Simulation summary

At the r2SCAN+U level, V3O7 (trivanadium heptaoxide) in I2_12_12_1, No. 24 shows a density of 2.61 g/cm^3 and a decomposition energy (negative if stable) of 36 meV per atom. Experimentally, V3O7 (C2/c) has a density of 3.61 g/cm³.
According to r2SCAN+rVV10, MoHg7P13 in P-3 has a density of 6.76 g/cm^3, a decomposition energy (negative if stable) of 210 meV per atom and a cohesive energy (E_coh) of 2.62 eV per atom.
According to r2SCAN meta-GGA, Li2B3C3 in P63/mcm has a density of 2.01 g/cm^3, a decomposition energy (negative if stable) of 121 meV per atom, a cohesive energy (E_coh) of 5.81 eV per atom and a Fermi-level density of states of 0.21 per eV per atom.
According to r2SCAN meta-GGA, RbSbS3 in P21 has a density of 3.28 g/cm^3, a decomposition energy (negative if stable) of 35 meV per atom and a cohesive energy (E_coh) of 3.09 eV per atom.
At the DFT (PBEsol) level, ThSiS4 in I4_1/a, No. 88 shows a density of 5.08 g/cm^3 and a decomposition energy (negative if stable) of 114 meV per atom.
According to r2SCAN meta-GGA, CaIrGe3 in Pm-3n, No. 223 has a density of 8.15 g/cm^3, a decomposition energy (negative if stable) of 0 meV per atom, a cohesive energy (E_coh) of 4.70 eV per atom and a Fermi-level density of states of 0.30 per eV per atom.
At the r2SCAN meta-GGA level, MgCo2Ge in Fm-3m shows a density of 7.32 g/cm^3, a decomposition energy (negative if stable) of 126 meV per atom, a cohesive energy (E_coh) of 3.78 eV per atom and a Fermi-level density of states of 0.21 per eV per atom.
According to r2SCAN meta-GGA, Zr10C5As6 in R-3m, No. 166 has a density of 6.69 g/cm^3, a decomposition energy (negative if stable) of 106 meV per atom, a cohesive energy (E_coh) of 6.38 eV per atom and a Fermi-level density of states of 0.48 per eV per atom.
According to r2SCAN+U, Mg2VO3 in P-3m1, No. 164 has a density of 4.28 g/cm^3 and a decomposition energy (negative if stable) of -1 meV per atom.
At the r2SCAN meta-GGA level, Ba4Sc3TcO12 in P4/mmm, No. 123 shows a density of 5.77 g/cm^3, a cohesive energy (E_coh) of 6.11 eV per atom and a Fermi-level density of states of 0.06 per eV per atom.
According to DFT (PBEsol), ScZrRe3Al in P6_3mc, No. 186 has a density of 11.91 g/cm^3, a decomposition energy (negative if stable) of -13 meV per atom and a Fermi-level density of states of 0.45 per eV per atom.
At the r2SCAN meta-GGA level, WMnCo2 in Fm-3m, No. 225 shows a density of 11.69 g/cm^3, a cohesive energy (E_coh) of 5.23 eV per atom and a Fermi-level density of states of 0.266 per eV per atom.